DFT results

Cs₂NbBrCl₆ (P1̄) / r2SCAN+rVV10 / first-neighbor distance r(Nb–Cl): 2.33 Å / first-neighbor distance r(Cs–Cl): 3.53 Å / first-neighbor distance r(Cs–Br): 3.61 Å
Ni-Pd-Ag compound NiPdAg (P4/nmm) / r2SCAN / smallest nickel–nickel separation d_min: 2.39 Å / first-neighbor distance r(Ni–Pd): 2.59 Å / smallest silver–silver separation d_min: 2.80 Å
niobium chromium boride (Nb₂Cr₃B₄) (P2₁/c) / r2SCAN / smallest boron–boron separation d_min: 1.86 Å / first-neighbor distance r(Cr–B): 2.15 Å / first-neighbor distance r(Nb–B): 2.36 Å
Cs2PrBiS4 (P2/m) / r2SCAN+rVV10 / first-neighbor distance r(Bi–S): 2.86 Å / first-neighbor distance r(Pr–S): 2.88 Å / first-neighbor distance r(Cs–S): 3.46 Å
Fe-Pd-Au compound Fe₂Pd₈Au (Immm) / r2SCAN / first-neighbor distance r(Fe–Pd): 2.56 Å / smallest palladium–palladium separation d_min: 2.67 Å / first-neighbor distance r(Pd–Au): 2.73 Å
Ta-Pt-Cu compound TaPt₂Cu (I4/mmm) / r2SCAN / first-neighbor distance r(Pt–Cu): 2.75 Å / first-neighbor distance r(Ta–Pt): 2.75 Å
W-Cr-Pt compound WCrPt₁₄ (P4/mmm) / r2SCAN / first-neighbor distance r(Cr–Pt): 2.73 Å / smallest platinum–platinum separation d_min: 2.73 Å / first-neighbor distance r(W–Pt): 2.73 Å
francium sodium cadmium fluoride (Fr₂NaCdF₆) (Fm3̄m) / r2SCAN / first-neighbor distance r(Cd–F): 2.16 Å / first-neighbor distance r(Na–F): 2.36 Å / first-neighbor distance r(Fr–F): 3.20 Å
thallium silver neptunium sulfide (Tl₃AgNp₂S₆) (C2/m) / r2SCAN+rVV10 / first-neighbor distance r(Np–S): 2.69 Å / first-neighbor distance r(Ag–S): 2.75 Å / first-neighbor distance r(Tl–S): 3.13 Å
Sc-Ni compound Sc₂Ni (P6̄2m) / r2SCAN / first-neighbor distance r(Sc–Ni): 2.46 Å
C₁₁H₁₆Cl₂CuN₄ (P1̄) / r2SCAN+rVV10 / first-neighbor distance r(Cu–Cl): 2.29 Å
radium lutetium iron oxide (RaLuFe₄O₇) (P1) / r2SCAN+U / first-neighbor distance r(Fe–O): 1.90 Å / first-neighbor distance r(Lu–O): 2.19 Å / first-neighbor distance r(Ra–O): 2.81 Å
Ag2Cr3TaS8 (Pmna) / r2SCAN / first-neighbor distance r(Cr–S): 2.41 Å / first-neighbor distance r(Ag–S): 2.42 Å / first-neighbor distance r(Ta–S): 2.45 Å
RaSn(BO₃)₂ (R3̄) / r2SCAN / first-neighbor distance r(B–O): 1.38 Å / first-neighbor distance r(Sn–O): 2.05 Å / first-neighbor distance r(Ra–O): 2.81 Å
SrAuSbSe3 (P21/m) / r2SCAN+rVV10 / first-neighbor distance r(Au–Se): 2.58 Å / first-neighbor distance r(Sb–Se): 2.63 Å / first-neighbor distance r(Sr–Se): 3.15 Å
cesium rubidium lead chloride (CsRbPbCl₄) (I4mm) / r2SCAN+rVV10 / first-neighbor distance r(Pb–Cl): 2.79 Å / first-neighbor distance r(Rb–Cl): 3.20 Å / first-neighbor distance r(Cs–Cl): 3.30 Å